First-principles data

We ran detailed balance with unit sticking on r2SCAN+rVV10//rev-vdW-DF2 on AlCl2I adsorbed on Al/Cu-terminated θ-CuAl2(101) (remark: the same calculation in rev-vdW-DF2 missed its lab check on binding energies) and found that its common logarithm of the desorption rate coefficient k_des in s⁻¹ at 200 °C is -2.8, its common logarithm of the desorption rate coefficient k_des in s⁻¹ at 300 °C is 0.6 and its common logarithm of the desorption rate coefficient k_des in s⁻¹ at 400 °C is 2.9.